DFT results

double perovskite Sr₂YIrO₆ (P2₁/c, no. 14), (010)-oriented surface, O-terminated, with O and Sr beneath
functional: r2SCAN
Δz of surface O (positive away from the slab center): -0.37 Å

orthorhombic Ta₅B₆ (Cmmm, no. 65), dilute N_{B} center
functional: r2SCAN
E_sol at the solubility limit: 3.48 eV
solute relaxation volume: 2.9 Å³ per solute atom